{"formula": "Pt₅Ti", "sg": "Cmmm", "xc": "MS-B86bl", "density of states within about 0.2 eV of the Fermi energy [states/eV per atom]": 0.817}